DFT results

CaLaPd4Ga2(11-20) in P-6m2, t_film = 4.4 Å
functional: HSE06
theoretical band gap: 0.00 eV

Cu2In2Sb in C2/m, platinum-for-copper substitution (PtCu), 1 in every 12 substituted
functional: PBEsol
remark: doubtful: it relaxed to a cell whose proportions differ from the given one's by over 8%
substitution energy: -1.00 eV

MgLa2N2(101) in I4/mmm, t_film = 10.8 Å
functional: PET-OMat-S (machine-learned potential)
surface energy: 0.85 J/m2

Ba2SrReO6 in C2/m
functional: r²SCAN+D3(BJ)
remark: doubtful: it includes the strain energy of another functional's geometry
formation energy: -2.73 eV/atom

CoNi5 in Cmmm, gold-for-nickel substitution (AuNi) (site 2 of 3), 1 in every 30 substituted
functional: r2SCAN
density of states within about 0.4 eV of the Fermi level: 1.045 states/eV per atom
spin polarisation near the Fermi level: -74.54 %
net spin moment of the cell: 32.57 μB
largest spin moment on one atom: 2.026 μB

Ni5Si3 in P6_3/mcm, iron-for-nickel substitution (FeNi) (8-fold site), 1 in every 20 substituted
functional: HSE06
density of states within about 0.4 eV of the Fermi level: 0.245 states/eV per atom

NbVO5(010) in P2_1/m, t_film = 5.5 Å
functional: r²SCAN+D3(BJ)
surface energy: 0.70 J/m2

CaYO2Cl(010) in C2/m, t_film = 7.9 Å
functional: TM
theoretical smallest direct gap: 3.383 eV

Co7Cu3 in P3m1
functional: EAM (force field)
shear modulus (Hill average): 61.97 GPa
Young's modulus (Hill average): 164.5 GPa
elastic constant C11: 245.6 GPa
elastic constant C12: 135.6 GPa
elastic constant C13: 91.83 GPa
elastic constant C33: 299.4 GPa

Ga4Al2PBi3Sb2 in P1
functional: PET-OMat-S (machine-learned potential)
transverse speed of sound in a polycrystal: 2.098 km/s
elastic Debye temperature: 223.2 K

In2Cu2Sn(001) in C2/c, t_film = 8.6 Å
functional: PBEsol
mean distance to the nearest neighbour: 2.536 Å
distance between the film's outermost nuclei: 7.697 Å
shortest distance between two atoms: 2.369 Å

TiNi3Zn2(10-10) in P-3m1, t_film = 7.1 Å
functional: HSE06
work function: 3.95 eV

Hf2TiSe4Te2 in Cm, 2D sheet, 1 layer thick
functional: MS-B86bl
work function: 4.85 eV

Ti4Al3, thin (0001)-oriented layer, slab thickness of about 11 Å
functional: PBEsol+DMFT
largest lasting moment of a d shell in the paramagnet: 0.447 μB
largest instantaneous moment of a d shell: 1.732 μB
mass enhancement of the quasiparticles: 1.285

Ag13In3 in Amm2, silicon-for-indium substitution (SiIn) (next to 11 Ag and 1 In), 1 in every 6 substituted
functional: r2SCAN
lattice constant a: 8.292 Å
lattice constant b: 8.312 Å
lattice constant c: 8.312 Å
mean distance from the doped site to its 12 nearest neighbours: 2.903 Å
change in volume per atom: -1.260 %

Zr2Sn2S3Se5 in P3m1, neutral Sn-on-Se antisite (site 5 of 5), 36-atom cell, from the pure elements
functional: rVV10
remark: doubtful
formation energy: 3.13 eV

Co4Pt5Ni(110) in P4/mmm, t_film = 3.8 Å
functional: PBEsol
work function: 5.33 eV

Ge7Si4C in Cm, neutral Si-on-Ge antisite (site 4 of 7), 36-atom cell, from the pure elements
functional: r2SCAN
formation energy: -0.30 eV

lithium niobite (LiNbO2) in R3m, (11-20) facet, t_film = 5.8 Å
functional: r2SCAN
surface energy: 2.39 J/m2

Mg2Sc2Zr, thin (001)-oriented layer, ~11 Å thick, indexed on the ordered crystal's axes
functional: MVS
work function: 2.99 eV

Ti5Hf2C2N5 in C2/m, neutral Ti vacancy (site 2 of 3), 42-atom cell, from the pure elements
functional: SevenNet-0 (machine-learned potential)
formation energy: 4.16 eV

Co5Si in P4/mmm, (110) surface, 5.4 Å film
functional: PBEsol+DMFT
largest lasting moment of a d shell in the paramagnet: 1.519 μB
largest instantaneous moment of a d shell: 1.845 μB
mass enhancement of the quasiparticles: 3.982

Ba2HgO2Br2 in C2/m, sulfur-for-bromine substitution (SBr), 1 in every 8 substituted
functional: PBEsol0
theoretical gap between filled and empty levels: 2.546 eV
net spin moment of the cell: 1 μB
largest spin moment on one atom: 0.702 μB

EuCu2Si2 in I4/mmm
functional: OFR2
net magnetic moment: 1.34 μB/atom

PtPS(110) in P2_13, t_film = 8.2 Å
functional: PBEsol
mean distance to the nearest neighbour: 2.196 Å
distance between the film's outermost nuclei: 7.866 Å
shortest distance between two atoms: 2.077 Å

Fe2Co in P-3m1
functional: r2SCAN
density of states within about 0.2 eV of the Fermi level: 0.344 states/eV per atom
spin polarisation near the Fermi level: -24.82 %
largest spin moment on one atom: 2.946 μB

WAlO4 in Cmmm, indium-for-tungsten substitution (InW), 1 in every 4 substituted
functional: GAM
remark: doubtful: a missing or small moment may come from starting with too little spin, or none
substitution energy: 0.71 eV

Nb2TiVO8(010) in Imm2, t_film = 10.0 Å
functional: PBEsol
remark: doubtful: a label or description may not fit the structure that was computed
surface energy: 0.79 J/m2

potassium fluorozirconate (K2ZrF6) in C2/c, neutral potassium self-interstitial (K_i), 54 atoms/cell
functional: HSE06
theoretical widest gap near the Fermi level: 6.606 eV
theoretical gap between filled and empty levels: 1.234 eV
net spin moment of the cell: 1 μB
largest spin moment on one atom: 0.498 μB

Nb6AsPS12 in Pm
functional: r2SCAN
density: 4.672 g/cm³
mean distance to the nearest neighbour: 2.403 Å
lattice constant a: 10.32 Å
lattice constant b: 3.456 Å
lattice constant c: 11.05 Å
β of the conventional cell: 109.1 °

Zr3PdNiCuAl3 in P-6
functional: r2SCAN
lattice constant a: 6.654 Å
lattice constant c: 3.913 Å

SnPtS2Te2 in P3m1, bromine-for-sulfur substitution (BrS) (site 1 of 2), 1 in every 8 substituted
functional: HSE06+D3(BJ)
substitution energy: 0.22 eV